At the r2SCAN+rVV10 and r2SCAN level, Ag2HgSI2 (Cmc21) shows an elastic constant (C11) of 41.5 GPa, an elastic constant (C12) of 29.5 GPa, an elastic constant (C13) of 25.8 GPa, an elastic constant (C22) of 36.5 GPa, an elastic constant (C23) of 20.0 GPa and an elastic constant (C33) of 45.1 GPa. At the r2SCAN+U level, CoBi₃O₇ (No. 40) shows an elastic constant (C11) of 248 GPa, an elastic constant (C12) of 81.1 GPa, an elastic constant (C13) of 81.2 GPa, an elastic constant (C22) of 195 GPa, an elastic constant (C23) of 70.9 GPa and an elastic constant (C33) of 217 GPa.